Computed values

Calculations on orthorhombic Pb₄Zn₄CoY₂ [Pmm2] with SevenNet-l3i5 (machine-learned potential) yield a formation enthalpy of -0.2 eV per atom.
Calculations on orthorhombic SnIn₃Au₄ [Pmm2] ([001] axis strained uniaxially by -2.4%) with r2SCAN+rVV10 yield a V/N of 21 Å^3/atom.
With PET-OMat-S (machine-learned potential), we obtain for Li2HfMoO6 [R3] (+0.8% biaxial strain in the (0001) plane) a strain energy per atom of 1.289 meV atom⁻¹ and a mean in-plane stress σ∥ (positive = tensile) of 2.134 GPa.
Calculations on Fe3AlC [Pm-3m] (on the lattice of Ti3AlC) with PBE yield an average distance from each atom to its closest neighbor of 2.263 angstrom and an average Fe-site bond length (2 nearest neighbors) of 2.090 angstrom.